Computed values

compound	symmetry	system	method	defect formation energy [eV]
ZrTiPt2Si2	R3m	V_Pt[0] center (next to 4 Si, 1 Ti and 3 Zr), relative to the pure elements, supercell of 24 atoms	MACE-MPA-0 (machine-learned potential)	2.38